| Formula | Symmetry | Case | Functional | Remark | Surface energy σ [J m⁻²] |
|---|---|---|---|---|---|
| NiP | P63/mmc | (10-11) surface, no spin | DFT (r2SCAN) | - | 1.15 |
| MgZnSi2N4 | Pc | (230) surface | DFT (r2SCAN) | may be polar | 2.37 |